1. cubic NbRuNiAl(1 1 0) [F-43m], film 6.4 angstroms in thickness: HISS computed energy band gap 0.00 eV
2. orthorhombic Rb3Na6Sb2AsO12 [I222]: HSE06 computed energy band gap 4.51 eV
3. rhombohedral InAlO3(11-20) [R3c], film 7.7 angstroms in thickness: HSE06 computed energy band gap 3.41 eV
4. Ti2Nb, (001) film, about 13 Å thick, with Ta for the outermost Ti: HSE06 computed energy band gap 0.00 eV
5. monoclinic MgHg2S3 [Cm]: B3PW91 computed energy band gap 1.74 eV
6. rhombohedral CoCu5Sn6(11-20) [R-3], film 7.0 angstroms in thickness: BEEF-vdW computed energy band gap 0.00 eV
7. tetragonal SrAuZn3(1 0 0) [I4mm], film 8.5 angstroms in thickness: PBEsol computed energy band gap 0.00 eV
8. monoclinic Ga4Al2AsSb5(1 0 0) [C2], film 12.8 angstroms in thickness: HSE06 computed energy band gap 1.04 eV
9. Hf2Ti3Ge4 [P21/c], (010) surface, 10.3 Å film: HISS computed energy band gap 0.00 eV
10. CuNbSe3 [R-3]: LDA computed energy band gap 0.00 eV
11. rhombohedral Cu2Sn3(0001) [R-3c], film 10.5 angstroms in thickness: BEEF-vdW computed energy band gap 0.00 eV
12. tetragonal NbMoO4(1 0 0) [I-4m2], film 4.0 angstroms in thickness: rMS-RPBEl computed energy band gap 0.00 eV